First-principles data

Al5N2PSbAs in Cm, monoclinic by PBEsol -> volume 16.4 Å³ per atom
In2Al4P5Sb in Cm, neutral Al vacancy (site 2 of 4), 36-atom cell, from the pure elements by MACE-MPA-0+D3(BJ) (machine-learned potential) -> formation energy 3.29 eV
Zr2Pd4ZnAl in P-3m1, trigonal, Fe_Pd center (next to 4 Pd, 3 Zn and 4 Zr), 1 out of 16 by r2SCAN -> lattice constant a 4.261 Å, lattice constant c 8.577 Å, mean distance from the doped site to its 11 nearest neighbours 2.702 Å, change in volume per atom -0.897 %
MoPd7(100) in I4/mmm, tetragonal, 9.7 Å thick film by HSE06 -> work function 4.80 eV
Y4N2S2Se(010) in C2/m, monoclinic, 7.6 Å thick film by PBEsol -> electron affinity 2.85 eV
IrCo6 in P-6m2, hexagonal by PET-OMat-S (machine-learned potential) -> elastic constant C44 85.88 GPa, Poisson's ratio (Hill average) 0.269
LaScPd2Ga2(10-10) in P-3m1, trigonal, 15.4 Å thick film by mBEEF -> work function 4.29 eV
Y3ZnAl2 in P-3m1, (10-10) surface, 4.4 Å film by r2SCAN -> mean distance to the nearest neighbour 2.963 Å, distance between the film's outermost nuclei 3.011 Å, shortest distance between two atoms 2.888 Å
MnRu2As in P4/mmm, neutral Mn-on-Ru antisite, 32-atom cell by PBEsol -> density of states within about 0.4 eV of the Fermi level 0.618 states/eV per atom, spin polarisation near the Fermi level 50.66 %, net spin moment of the cell 28.73 μB, largest spin moment on one atom 3.239 μB
MgSc5Cu4Ni2 in Cm by r2SCAN -> volume 16.3 Å³ per atom
Y2HfN3 in I4/mmm, tetragonal, Hf_Y^× center, 30-atom supercell, referenced to the pure elements by HSE06 (remark: doubtful: it includes the strain energy of another functional's geometry) -> formation energy 0.18 eV
AlNbO4(010) in P2_12_12, orthorhombic, 4.9 Å thick film by r2SCAN -> electron affinity 3.85 eV